Computed values

## rhombohedral Al₄Ir₂Mn (R-3m, No. 166)
r2SCAN results
mean atomic volume: 15 Å³ per atom

## monoclinic SnThBa₂O₆ (C2/m, No. 12)
r2SCAN results
ρ: 7.38 g cm⁻³
cohesive energy: 6.09 eV atom⁻¹

## orthorhombic AuCs₂Sb (Cmcm, No. 63)
r2SCAN results
magnetic moment per atom: 0.0 μB/atom

## orthorhombic Mg(OH)₂ (magnesium hydroxide) (Pmn2₁, No. 31)
PBE results
ρ: 2.42 g cm⁻³
formation energy ΔEcp relative to the most competing phases: 56 meV per atom
cohesive energy: 4.12 eV atom⁻¹
measured: Mg(OH)2 (P-3m1): cohesive energy = 2005.9 kJ/mol (298 K); Mg(OH)2 (brucite, P-3m1): density = 2.4 g/cm³ (synthetic)

## trigonal KScS₂O₈ (P-3m1, No. 164)
PBE0 results
computed band gap Eg: 7.0 eV

## cubic CuTlS (P2₁3, No. 198)
r²SCAN+rVV10 results
shear modulus μ: 11 GPa
modulus of elasticity in tension: 30 GPa

## hexagonal PtNi₂Co₃ (P-62m, No. 189)
r2SCAN results
ρ: 11.77 g cm⁻³
cohesive energy: 4.90 eV atom⁻¹
DOS(EF): 0.89 per eV per atom

## tetragonal NaMnO₂ (sodium manganese dioxide) (I4₁/amd, No. 141)
r2SCAN results
ρ: 4.32 g cm⁻³
formation energy ΔEcp relative to the most competing phases: 38 meV per atom
cohesive energy: 4.53 eV atom⁻¹
measured: NaMnO2 (β, Pmmn): density = 4.2 g/cm³

## rhombohedral Lu₂LiSbO₆ (R3, No. 146)
HSE06 results
computed band gap Eg: 5.3 eV

## tetragonal MgBaI₄ (I-4, No. 82)
r²SCAN+rVV10 results
mean atomic volume: 42 Å³ per atom

## rhombohedral Hf₂CN (R-3m, No. 166)
r2SCAN results
ρ: 13.19 g cm⁻³
cohesive energy: 7.84 eV atom⁻¹
DOS(EF): 0.22 per eV per atom

## MnO (P-43m), transition: Curie
r²SCAN+U fit to orders, Monte Carlo results
TC from Jij fitted to energies of spin configurations: 849 K

## cubic RbPbCl₃ (rubidium lead trichloride) (Im-3, No. 204)
r2SCAN results
formation energy from the elements: -1.7 eV atom⁻¹

## triclinic Co₃Rb₃F₁₄ (P-1, No. 2)
r²SCAN+U results
mean atomic volume: 15 Å³ per atom

## rhombohedral ReMnBa₂O₆ (R-3m, No. 166)
r2SCAN results
computed band gap Eg: 0.0 eV

## monoclinic NbAcBa₂O₆ (P2₁/c, No. 14)
HSE06 with spin-orbit coupling results
HSE06 lowest direct band gap minus fundamental band gap, both including spin–orbit coupling: 0.05 eV

## tetragonal Fe₂USi₂ (I4/mmm, No. 139)
PBE results
formation energy from the elements: -0.5 eV atom⁻¹

## Sr2MnO3F (P4/nmm)
r2SCAN results
highest magnetic moment on any atom: 3.05 μB
μ_0M_s: 0.00 T
energy of the lowest non-ferromagnetic order relative to the ferromagnetic state: -18 meV per magnetic atom

## AlPO4 (Cm)
PBE results
ρ: 1.77 g cm⁻³
cohesive energy: 5.83 eV atom⁻¹
measured: AlPO4 (berlinite, P3121): density = 2.64 g/cm³ (natural crystal)

## orthorhombic Li₂RbF₃ (Cmcm, No. 63)
r2SCAN results
mean atomic volume: 14 Å³ per atom

## AgCrTe2 (R3m)
r²SCAN+rVV10 results
ρ: 6.67 g cm⁻³
formation energy ΔEcp relative to the most competing phases: 39 meV per atom
cohesive energy: 3.26 eV atom⁻¹

## MgMnVSe3 (P3m1), double counting: following, kelvin: 600
PBEsol+DMFT at 600 K results
magnetic-ion share of the DOS at whichever edge of that gap has the smaller share: 53 %

## rhombohedral BAs (boron arsenide) (R3m, No. 160)
r2SCAN results
magnetic moment per atom: 0.0 μB/atom

## tetragonal Fe₂RbF₆ (I4₁, No. 80)
r2SCAN results
formation energy from the elements: -2.7 eV atom⁻¹